Simulation summary

r2SCAN+U+rVV10 fit to orders predicts that tetragonal BaCaCo2O5 (#125) has a spin-wave bandwidth (total-energy mapping method) of 125 meV, a θCW (fit to energies of magnetic configurations) of -1104 K and a spin-wave velocity (total-energy mapping) of 41.5 km/s.